Calculated properties

crystal  space group  case  theory  result
SnInAg6  P-6m2  -  LAK  density of states within about 0.2 eV of the Fermi level 0.281 states/eV per atom
PbFBr  Cmcm  initial space group Cmcm  rVV10  energy of formation -1.83 eV/atom